Calculated properties

compound & method & remark & substitutional energy of Pt at the Al site (μ_Pt and μ_Al from the pure solids) [eV] \\
\hline
single Pt_Al defect 5.7 Å beneath the Al-terminated NiAl(100) surface & BEEF-vdW on rescaled rev-vdW-DF2 geometries & the same calculation in rev-vdW-DF2 missed its lab check on pure metals; the clean slab may be magnetic & 0.74 \\